Computed values

Q: What does DFT-r2SCAN give for CuZn3InS5 (C2221) (elements: metals)?
A: The lowest energy change on exchanging the positions of two dissimilar atoms is 0.28 eV.

Q: What does DFT-HSE06 give for CdAg₂GeTe₃Se (P1, triclinic)?
A: The computed band gap Eg is 0.9 eV.

Task: estimate the DFT-r2SCAN result for Cu₂CaSi (P2₁/c, monoclinic).
Answer: B0 86 GPa

Q: What does DFT-r2SCAN give for the (1 5 1) surface plane of In₂Sc (Cmmm, orthorhombic)?
A: The surface energy is 1.0 J/m^2.

Task: estimate the DFT-r2SCAN result for BaSe2S (P-421m).
Answer: r2SCAN high-frequency relative permittivity 6.21

Q: What does DFT-HSE06 give for Hf₄BaN₆ (Cmcm, orthorhombic)?
A: The computed band gap Eg is 1.2 eV.

Task: estimate the DFT-r2SCAN result for Ga₅FeU (P4/mmm, tetragonal).
Answer: density 8.65 g/cm³, energy above the lowest-energy combination of other phases -16 meV per atom, crystal binding energy relative to isolated atoms 3.79 eV/atom and total density of states (TDOS) at EF 0.46 per eV per atom

Q: What does DFT-r2SCAN give for Y4N3 (R-3m)?
A: The crystal elongation from the Wulff construction is 1, the equilibrium morphology flatness is 1.099, the mean specific surface energy of the Wulff polyhedron is 1.14 J/m^2, the ΔEf (5 nm particle) is -1.485 eV/atom and the sphericity of the Wulff shape is 0.85.

Task: estimate the DFT-r2SCAN result for MoW (Fd3̄m, cubic).
Answer: G 142 GPa and E 367 GPa

Q: What does DFT-r2SCAN give for beta-molybdenum disilicide (P6₂22, hexagonal)?
A: The r2SCAN high-frequency relative permittivity is 25.53.

Task: estimate the r2SCAN+rVV10 result for double perovskite strontium yttrium tantalate.
Answer: B0 154 GPa

Q: What does DFT-r2SCAN give for RhScSb (Pnma, orthorhombic)?
A: The ΔHf is -1.0 eV/atom.